First-principles data

Within r²SCAN, a (10$\bar{1}$1) slab of Zr$_{2}$NiAl$_{3}$ (R$\bar{3}$m) is found to have a surface energy per unit area of 1.88 J m-2. Within r2SCAN+rVV10, a (011) slab of Ba$_{3}$In$_{4}$Bi$_{4}$ (Immm) is found to have a surface energy per unit area of 0.48 J m-2. Within r2SCAN+rVV10, the (100) surface of Ga3Re(NO2)4(NO3)16 (P1) is found to have a surface energy per unit area of 0.17 J m-2. A (102) slab of Ti$_{5}$GeSi$_{2}$ (I4/mcm) was studied in r²SCAN, where its surface energy per unit area equals 2.03 J m-2. A (100) slab of Sc$_{2}$Ti$_{3}$Si$_{4}$ (P2$_{1}$/c) was studied in r2SCAN+rVV10, where its surface energy per unit area equals 1.95 J m-2. A (100) slab of NbBrCl$_{4}$ (P$\bar{1}$) was studied in r2SCAN+rVV10, where its surface energy per unit area equals 0.12 J m-2. Within r²SCAN, a (0001) slab of SrGaGe (P6$_{3}$/mmc) is found to have a surface energy per unit area of 0.86 J m-2. Within r²SCAN, a (221) slab of nickel(II) sulfate (Cmcm) is found to have a surface energy per unit area of 0.82 J m-2. A (30$\bar{2}$) slab of CdIn$_{4}$Sb$_{4}$Se (Cm) was studied in r2SCAN+rVV10, where its surface energy per unit area equals 0.52 J m-2. Within RPBE, a (32$\bar{5}$1) slab of Cu$_{3}$Pd$_{13}$S$_{7}$ (R3m) is found to have a surface energy per unit area of 0.69 J m-2. Within r2SCAN+rVV10, a (201) slab of PbBi$_{3}$S$_{6}$ (Cmc2$_{1}$) is found to have a surface energy per unit area of 0.30 J m-2. A (10$\bar{1}$) slab of Na$_{2}$NiO$_{3}$ (C2/m) (nonmagnetic calculation) was studied in r²SCAN, where its surface energy per unit area equals 0.77 J m-2. Within r²SCAN, a (112) slab of YFe$_{2}$GaC (Cmcm) is found to have a surface energy per unit area of 1.61 J m-2. Within r²SCAN, a (010) slab of Nb$_{4}$O$_{5}$ (Cmmm) is found to have a surface energy per unit area of 0.69 J m-2. The (10-13) surface of MoN (P63/mmc) was studied in r²SCAN, where its surface energy per unit area equals 2.21 J m-2. Within r²SCAN, a (100) slab of Pt$_{4}$AlGe$_{3}$ (Cm) is found to have a surface energy per unit area of 0.96 J m-2.